First-principles data

crystal, system, theory, remark, BE(Si 2p) − mean BE(Si 2p inside defect-free Si) [eV]
model 3 of the SiO2/Si(001) interface, Si atom (bonded to 1 H at 1.59 Å and 3 Si at 2.31 to 2.33 Å; bonded to the added H; 7.4 Å into the Si from the interface) at interstitial H (charge +1; 8.3 Å into the Si from the interface) in a stack, HSE06 ΔSCF, atoms' shifts narrowly missed their lab check; one small model of the interface; the frozen core made Si's shifts 12% too large in test molecules, 1.07